Computed values

crystal & space group & case & functional & ΔE_sub [eV] \\
\hline
SrCa3Cu4 & P3m1, trigonal & substitutional Ag on the Cu site (AgCu) (site 2 of 4), substituted fraction x = 1/16 & MACE-MPA-0 (machine-learned potential) & -0.05 \\